Calculated properties

[BEEF-vdW against the same mixture] WNiP (P-62m, no. 189), compare: mixture: reaction energy for formation from competing phases with the BEEF-vdW functional = 31 meV per atom
[BEEF-vdW against the same mixture] NaScTi2O6 (Pmc21, no. 26), compare: mixture: reaction energy for formation from competing phases with the BEEF-vdW functional = 20 meV per atom